[MACE-MPA-0 (machine-learned potential)] Ga6O (gallium oxide) [#166] (remark: without LO-TO splitting): highest-frequency Γ mode without LO–TO splitting = 506 cm⁻¹
[r2SCAN meta-GGA] ordered Hf0.25Ti0.75O2 [#12]: average volume per atom = 10.9 A^3/atom